## wurtzite GaN in P63mc, point defect Ru_Ga, spin state with total moment 1 μB for defect charge 0 and 2 μB for defect charge -1, metastable form of the defect at charge -1
HSE06 results
remark: the carrier changes its orbital on the way; such barriers missed their lab check, and real ones can be far lower
classical electron trapping barrier from configuration-coordinate potential energy curves, defect charge 0 before capture: 0.08 eV
ΔEb for e⁻ capture (Marcus), initial charge state 0: 0.08 eV
Marcus activation energy for hole capture by the defect in charge state -1: 2.30 eV

## gaseous TaI
PBE0-D3(BJ) results
remark: spin-orbit coupling is treated only roughly; a ground state's spin is unsure
Ta-I bond length (central atom to ligand): 2.608 Å
IAO atomic charge at the Ta centre: 0.25 e
QTAIM charge on the central Ta: 0.49 e

## gas-phase oxidative addition Rh(MeCp) + H2O → RhH(MeCp)(OH)
transition-state theory with Eckart tunneling on PW6B95-D3(BJ)//ωB97X-D3(BJ) results
remark: the same calculation in ωB97M-V missed its lab check on rates; needs a change of spin, so may be far slower; may be far slower at low pressure
log10(k∞/cm³ molecule⁻¹ s⁻¹) at 100 °C on the singlet surface: -17.8
log10(k∞/cm³ molecule⁻¹ s⁻¹) at 200 °C on the singlet surface: -17.0
log10(k∞/cm³ molecule⁻¹ s⁻¹) at 300 °C on the singlet surface: -16.5
log10(k∞/cm³ molecule⁻¹ s⁻¹) at 400 °C on the singlet surface: -16.0

## bare monoclinic-phase ZrO2 (-111) substrate, C atom (in C2H6N; bonded to 3 H and N; one of 2 alike) of the adsorbed product of the step Hf(NMe2)4 → Hf(NMe2)3* + NMe2*, at a coverage of 0.75/nm²
r2SCAN on r2SCAN+rVV10 geometries results
remark: the product may have lower forms
ground-state QTAIM charge of C: 0.41 e
final-state partial charge on C from Bader analysis, including the charge of the core hole: -0.75 e
adsorbate Bader electron gain in the core-hole state (overstates charge transfer): 0.21
initial-state C 1s CLS range over like atoms (max − min): 0.31 eV

## ScRhSi2 in Pnma, geometry optimized at the r²SCAN level, axis convention b < a < c
r2SCAN + spin-orbit coupling results
vF (Fermi-surface average): 4.91 ×10⁵ m/s

## Si(100)-(2×1), with one OH and one H on each dimer, and every OH on the same side of the row, surface Si atom (bonded to 3 Si, and to Si of the adsorbate; 1.5 Å below the adsorbate-free surface's top heavy atom) beside reacted Si2H6 (split into SiH3 (on Si) and H4OSi (with OH from the slab, with no bond to the surface)), coverage 0.85 per nm²
r2SCAN ΔSCF on r2SCAN+rVV10 geometries results
remark: its lab check passed, but had no case like this; other products may be lower
Si 2p3/2 XPS binding energy referred to the vacuum level of the surface before adsorption and calibrated to a single measured peak: 103.71 eV
Si 2p3/2 core-level shift with respect to the substrate line: 0.14 eV
Si 2p3/2 CLS in the initial-state approximation, relative to the substrate peak: 0.01 eV
relaxation contribution to the Si 2p3/2 chemical shift with respect to the substrate peak: 0.13 eV

## the Ir adatom on Si-terminated MnP-type IrSi(011), ideal cut, lowest-energy termination
PBEsol results
remark: the same calculation in r2SCAN missed its lab check on pure metals' adatoms; the perfect crystal would probably distort at 0 K; a lower path may exist; the crystal distorts easily, so it may depend on the cell
migration energy along [100]: 1.78 eV

## e + CoBr(CO)2 → CO + CoBr(CO)+ + 2e (dissociative ionization, gas phase)
B2GP-PLYP-D3(BJ)//ωB97X-D3(BJ) results
remark: not checked against measurements
thermochemical reaction threshold ΔE(0 K): 10.14 eV

## amorphous InGaZnO4 (cooled at 3 K/ps), O atom (bonded to 1 In, 1 Ga and 1 Zn; 2.87 Å from the defect) at an O vacancy (charge +2; the missing O was bonded to 1 In, 1 Ga and 2 Zn; nearest metals Zn at 2.1 Å, Zn at 2.3 Å, In at 2.5 Å, Zn at 3.0 Å and Ga at 3.1 Å)
HSE06 on r2SCAN geometries results
remark: such values missed their lab check; a learned potential made the glass; includes a lasting rearrangement of the glass
¹⁷O quadrupolar coupling constant C_Q: 5.05 MHz

## MoRhP in Pnma, geometry optimized at the r²SCAN level, axis convention b < a < c
HSE06 results
ballistic-limit conductance per cross-sectional area, current crossing the (111) plane: 0.201 ×10¹⁵ S/m²

## HCHO(a) → CH2(a) + O(a) on the Rh(211) facet
harmonic transition-state theory on rev-vdW-DF2 results
remark: this method missed its lab check on barriers
log10 of the forward rate coefficient in s⁻¹ at 200 °C: 3.0
log10 of the forward rate coefficient in s⁻¹ at 300 °C: 4.6
log10 of the forward rate coefficient in s⁻¹ at 400 °C: 5.8
log10 of the reverse reaction rate per site in s⁻¹ at unit coverages and 300 °C: 1.7
log10 of the probability of reaction per surface impingement from the gas at 300 °C: -0.2

## clean (100) surface of TiN, p-toluidine adsorbed, cell footprint 1.16 nm²
rev-vdW-DF2//r2SCAN+rVV10 results
remark: not checked against measurements
adsorption energy of the intact molecule, negative when bound: -1.30 eV

## gas-phase reaction AsH2(NEt2) → AsH2(NHEt) + C2H4
PBE0-D3(BJ) results
remark: not checked against measurements
heat of reaction at 298 K (ΔH, negative if exothermic): 85.6 kJ mol⁻¹
entropy of reaction at 298 K and 1 bar: 165 J/(mol K)

## protolytic equilibrium [Cu(OH)(H2O)] ⇌ [Cu(OH)2]⁻ + H⁺ in aqueous medium
ωB97M-V/C-PCM//B3LYP-D4 with no outer waters and a literature proton hydration energy results
remark: the same calculation in ωB97M-V/SMD missed its lab check
acid dissociation exponent at 25 °C: 9.9

## gaseous Nb(SH)2, name: bis(sulfanyl)niobium
ωB97X-D3(BJ) results
Hirshfeld charge on Nb: 0.38 e
Hirshfeld partial charge on each hydrosulfide ligand: -0.19 e
net Hirshfeld spin population at the Nb site: 2.88
Hirshfeld spin population on each sulfanyl ligand: 0.06

## silanol-terminated α-quartz SiO2(0001) slab (geminal SiOH: 9.7 nm⁻²), C atom (in a molecule with no bond to the surface; bonded to 3 H and N; one of 2 alike) of intact adsorbed HNMe2, at a coverage of 0.70/nm²
r2SCAN+rVV10 results
bond distance R(C–H): 1.09 Å
bond distance R(C–N): 1.47 Å
height relative to the topmost heavy atom of the surface before adsorption: 2.1 Å

## Ta5N6 in P63/mcm, cell and coordinates from the r²SCAN meta-GGA
LAK + Boltzmann transport with a constant mean free path results
remark: the same calculation in r2SCAN missed its lab check; a component's sign depends on the scattering that is assumed
ordinary RH at 295 K (H ∥ a, low-field limit, negative if electron-like): -7.01 ×10⁻¹⁰ m³/C
ordinary Hall coefficient R0 in the low-field limit (T = 295 K, H ∥ c, negative for electrons): 2.03 ×10⁻¹⁰ m³/C
ordinary Hall coefficient R0 in the weak-field limit at 295 K, averaged over directions (negative for electron-like carriers): -4.00 ×10⁻¹⁰ m³/C

## gaseous SiH2(iPr)⁺, singlet, cation of: dihydrido(isopropyl)silicon
ωB97X-D3(BJ) results
Si–H distance (center to ligand): 1.470 Å
Si–C distance (center to ligand): 1.802 Å
C-Si-H bond angle (min.): 120 degrees
largest C–Si–H bond angle: 121 degrees
θ(H–Si–H): 119 degrees

## monoclinic HfO2 in P21/c, interstitial B, charge -2, spin 1/2, about C1 symmetry, nucleus: Hf with 7 O at 2.12 to 2.34 Å and 1 B at 2.26 Å, 2.26 Å from the atom with the most spin
PBEsol on HSE06 geometries results
remark: hardly checked against measurements for such a metal; this charge is never the stable one; the orbital term is left out, and may be large; the isotropic part lacks core polarization
¹⁷⁷Hf isotropic hyperfine parameter a_iso: 14.5 MHz
¹⁷⁷Hf anisotropic hyperfine parameter b (A∥ = a + 2b): 3.00 MHz

## dissociative attachment process e + InFI2 → F + InI2⁻ in the gas phase
PBE0-D3(BJ)//ωB97X-D3(BJ) results
remark: not checked against measurements
thermochemical reaction threshold ΔE(0 K): 1.08 eV

## H_i in a-Ga-Zn-O (Ga:Zn = 1:5), 150-atom model no. 5
HSE06 + transition-state theory with r2SCAN prefactors results
remark: a learned potential made the glass; the activation energy is too high, to judge by measurements
log₁₀ D_eff (cm² s⁻¹) at 100 °C, accounting for trapping in charge state -1, with the Fermi level at the conduction-band minimum: -18.2
log₁₀ D_eff (cm² s⁻¹) at 200 °C, accounting for trapping in charge state -1, with the Fermi level at the conduction-band minimum: -14.4
log₁₀ D_eff (cm² s⁻¹) at 300 °C, accounting for trapping in charge state -1, with the Fermi level at the conduction-band minimum: -11.9
log₁₀ D_eff (cm² s⁻¹) at 400 °C, accounting for trapping in charge state -1, with the Fermi level at the conduction-band minimum: -10.1

## H interstitial in 2:1:3 (In:Ga:Zn) amorphous In-Ga-Zn oxide, charge state q = -1, hydroxyl with r(O–Zn) = 2.12 Å, r(O–In) = 2.24, 2.26 Å and r(H···O) = 1.62 Å to the next O
r2SCAN results
remark: a learned potential made the glass; this method's wavenumbers just missed their lab check
ω(O-H), harmonic stretch: 2892 cm-1
O–H bond length: 1.005 Å
QB(H): 0.61 e

## Ir in Fm-3m, Al-O complex (substitutional Al and off-center substitutional O on two Ir sites), 108-site supercell, pair separation 2.89 Å, lattice-site separation 2.72 Å, 1 common host neighbor, O coordinated by 3 Ir
RPBE on rescaled r2SCAN geometries results
remark: the same calculation in r2SCAN missed its lab check on indium's pairs in Cu and Ag; may include binding to the vacancy beside O
E_bind (> 0 attractive, < 0 repulsive): 0.100 eV

## Pca2₁ Hf0.5Zr0.5O2 with 6.25% Gd on cation sites, compensated by vacancies on 1.56% of O sites, σ = 0, Hf15Zr15Gd2O63 SQS (one configuration), lowest path found for P reversal of 32 f.u., no constraint on the path
HSE06 on r2SCAN+rVV10 geometries results
remark: 4f levels left out
theoretical VBM–CBM gap (at the transition state): 5.27 eV